Computed values

step in which adsorbed IrH(CO)3 and adsorbed H react to give adsorbed Ir(CO)3 and adsorbed H2 on Ir(111) by harmonic transition-state theory on r²SCAN+rVV10//rev-vdW-DF2 (remark: the same calculation in rev-vdW-DF2 missed its lab check on barriers; a lower path, on which other bonds change too, may exist) -> log10 of the forward rate constant in s⁻¹ (200 °C, per site at unit coverages) 2.2, log10 of the forward rate constant in s⁻¹ (300 °C, per site at unit coverages) 4.3, log10 of the forward rate constant in s⁻¹ (400 °C, per site at unit coverages) 5.8, log10 of the backward rate constant in s⁻¹ (300 °C, per site at unit coverages) 9.5
Br-covered TiN(100) at a coverage of 8.4 Br atoms/nm², starting from the clean surface, 0.71 nm² supercell by r²SCAN+rVV10 -> work function 5.78 eV, change in work function from the unmodified surface 2.98 eV
gaseous PH2Br, name: bromophosphine by B2GP-PLYP-D3(BJ)//ωB97X-D3(BJ) -> vertical ionization energy 9.88 eV
bare (0001) face of cobalt, full inhibitor layer of (dimethylamino)trimethylsilane (bound by SiMe3(NMe2) → SiC5H14N* + ½ H2), surface cell area 1.47 nm², 2.0 molecules nm⁻² by r²SCAN+rVV10 -> work function 2.92 eV